First-principles data

When 3C-SiC (under uniaxial strain of -1.2% in the [110] direction) is calculated with MS2, the directionally averaged hole effective mass (harmonic mean) is 0.508 m_0, the E_strained − E_unstrained is 2.354 meV atom⁻¹ and the longitudinal stress in uniaxial tension (+) or compression (−) is -6.021 GPa. As measured, unstrained SiC (3C, F-43m) has a hole mass of 0.45 m_e.
We ran DFT-PBEsol on NaNGeO in R3m and found that its directionally averaged hole effective mass (harmonic mean) is 1.295 m_0.
We ran GFN1-xTB (tight binding) on zinc-blende BP (pressurized to 10 GPa) and found that its directionally averaged hole effective mass (harmonic mean) is 0.243 m_0.
We ran DFT-PBEsol on zinc-blende BeTe (under uniaxial strain of +1% in the [111] direction) and found that its directionally averaged hole effective mass (harmonic mean) is 0.278 m_0, its G_VRH is 40.97 GPa, its VRH-averaged elastic modulus E is 99.95 GPa, its E_strained − E_unstrained is 0.711 meV atom⁻¹ and its longitudinal stress in uniaxial tension (+) or compression (−) is 1.184 GPa.
We ran mBJ on antifluorite Na2S in Fm-3m (remark: doubtful) and found that its directionally averaged hole effective mass (harmonic mean) is 1.944 m_0.
We ran DFT (LDA) on ordered Ga0.25Al0.75Sb in P-4m2 and found that its directionally averaged hole effective mass (harmonic mean) is 0.145 m_0.
We ran DFT-r2SCAN on wurtzite AlN and found that its directionally averaged hole effective mass (harmonic mean) is 0.683 m_0.
We ran DFT-PBEsol on cubic GaP (+2.4% biaxial strain parallel to (001)) and found that its directionally averaged hole effective mass (harmonic mean) is 0.187 m_0, its G_VRH is 51.43 GPa, its VRH-averaged elastic modulus E is 125.9 GPa, its E_strained − E_unstrained is 9.494 meV atom⁻¹ and its average in-plane stress (σxx + σyy)/2 (tensile > 0) is 3.121 GPa. In the lab, unstrained GaP (F-43m) shows a hole mass of 0.67 m_e (300 K), a shear modulus of 56.5 GPa and a Young's modulus of 140 GPa.
When CaAl2Si2-type BaMg2As2 in P-3m1 is calculated with mBJ, the directionally averaged hole effective mass (harmonic mean) is 0.366 m_0.
When ordered Sc0.5In0.5N in R3m (pressurized to 10 GPa) is calculated with vdW-DF-cx, the directionally averaged hole effective mass (harmonic mean) is 0.946 m_0.
When ilmenite MgTiO3 is calculated with DFT-PBEsol (remark: doubtful), the directionally averaged hole effective mass (harmonic mean) is 2.228 m_0.
We ran r2SCAN+D3(BJ) on GaAl2P3 in I-4m2 (+1.6% uniaxial strain along [001], other dimensions held) and found that its directionally averaged hole effective mass (harmonic mean) is 0.329 m_0, its E_strained − E_unstrained is 2.197 meV atom⁻¹ and its longitudinal stress in uniaxial tension (+) or compression (−) is 2.208 GPa.